Calculated properties

[r2SCAN meta-GGA] cupric oxide (CuO) (P4₂/mmc), +2.4% uniaxial strain along [001], other dimensions held: product of resistivity and electron mean free path in the ab plane = 16.50 10⁻¹⁶ Ω m², out-of-plane (c-axis) ρλ product = 8.124 10⁻¹⁶ Ω m², energy relative to the unstrained structure = 7.189 meV atom⁻¹, tension-positive uniaxial stress = 8.784 GPa
[DFT (PBEsol)] In₄NiPd (P4/mmm): cell volume per atom = 20.3 A^3/atom
[r2SCAN+rVV10] ordered VI₀.₇₅Br₁.₂₅ (Cm) (remark: not the ground state): heat of formation = -1.33 eV/atom
[PET-OMat-S (machine-learned potential)] ordered ReSTe₀.₇₅Se₀.₂₅ (R3m): cell volume per atom = 21.1 A^3/atom